Compound; Functional; Ideal work of separation [J/m^2]; Shortest nearest-neighbour distance across the interface [Å]; Interfacial contact potential [eV]
hexagonal Zr(10-10) on a tetragonal Fe2B(101) substrate; r²SCAN+rVV10; 4.28; 2.40; -0.377